First-principles data

CoNiAg$_{2}$ [P$\bar{6}$m2]; r2SCAN; elastic constant C33: 200.1 GPa; elastic constant C44: 32.97 GPa; Poisson's ratio (Hill average): 0.342; longitudinal speed of sound in a polycrystal: 4.485 km/s; transverse speed of sound in a polycrystal: 2.197 km/s; elastic Debye temperature: 303.8 K
Ca2PdAu3Al2 [P3m1]; r2SCAN; elastic constant C33: 53.00 GPa; elastic constant C44: 33.17 GPa; Poisson's ratio (Hill average): 0.292; longitudinal speed of sound in a polycrystal: 3.419 km/s; transverse speed of sound in a polycrystal: 1.852 km/s; elastic Debye temperature: 224.7 K
Y2CuAgO4 [P-6m2]; HSE06; elastic constant C33: 272.8 GPa; elastic constant C44: 13.08 GPa; Poisson's ratio (Hill average): 0.363
SrTiF$_{6}$ [R$\bar{3}$m], cell parameters taken from SrCrF$_{6}$; r2SCAN; elastic constant C33: 175.8 GPa; elastic constant C44: 26.36 GPa; Poisson's ratio (Hill average): 0.333; longitudinal speed of sound in a polycrystal: 5.467 km/s; transverse speed of sound in a polycrystal: 2.737 km/s; elastic Debye temperature: 394.3 K